Simulation summary

- HgZn$_4$Te$_5$ in R3m, uniaxially strained by +1.5% along [1-100]: GGA-PBEsol volume 29.3 Å³/atom
- Lu2CuAl3 in Cm: GGA-PBEsol volume 18.7 Å³/atom
- NbO$_2$ in Pa-3: MACE-MPA-0 (machine-learned potential) (remark: without LO-TO splitting) highest optical phonon frequency at Γ 425 cm⁻¹
- CaSc2Te3 in P-3m1: vdW-DF-C09 computed bandgap 0.00 eV
- Rh$_2$CdCu$_3$ in Cmmm: GGA-PBEsol elastic-constant Debye temperature T$_D$ 339.9 K
- TiTa$_2$CN$_2$ in P3m1: PBEsol+SOC DOS near E$_F$ (about ±0.2 eV) 0.544 states/eV per atom, maximum site-projected spin moment 0.381 μ_B, largest magnitude of the atomic orbital moment μ$_L$ 0.013 μ_B
- Ta$_2$As in P-62m: r²SCAN theoretical density 14.49 g cm⁻³, mean nearest-neighbor separation 2.643 angstrom, lattice constant a 7.171 angstrom, lattice parameter c 3.373 angstrom, Ta-site bond distance averaged over the first neighbor shell 2.910 angstrom
- RbScTe2 in R-3m: r²SCAN m$_e$* 0.67 m_e
- LaGaSi in Pmmm: r²SCAN DOS near E$_F$ (about ±0.2 eV) 0.278 states/eV per atom, intraband plasma frequency ω$_p$ (isotropic average) 2.981 eV, (ρλ)_avg over directions 32.77 10⁻¹⁶ Ω m²
- RuPt in I41/amd: HSE12s+SOC DOS near E$_F$ (about ±0.2 eV) 0.763 states/eV per atom, average band velocity magnitude at E$_F$ 5.278 10⁵ m/s
- Ca$_2$PtFeN in P4/mmm: MACE-MPA-0 (machine-learned potential) volume 17.5 Å³/atom
- Mg$_2$SiGeSe$_6$ in R3: PET-OMAD-S (machine-learned potential) heat of formation -0.57 eV/atom
- Ti$_2$ZrNi$_4$Sb$_4$ in I-42m: PET-OMat-S (machine-learned potential) heat of formation -0.55 eV/atom
- Y$_2$CuIn in Fm-3m: HISS volume 24.4 Å³/atom
- chalcopyrite ZnSnN$_2$, (001) in-plane biaxial strain of -0.5%: GGA-PBEsol frequency of the lowest Γ-point optical mode (negative values denote imaginary frequencies) 135.6 cm⁻¹
- TiNi$_2$ in Fd-3m, uniaxially strained by +1.6% along [001]: optB86b-vdW (remark: without LO-TO splitting) highest optical phonon frequency at Γ 408 cm⁻¹